Calculated properties

Sm2YCdZn4 (R-3m, No. 166)
functional: LDA
formation energy: -0.28 eV per atom

Al2PAs (R3m)
functional: GFN1-xTB (tight binding)
remark: without LO-TO splitting
highest zone-center phonon frequency: 393 cm⁻¹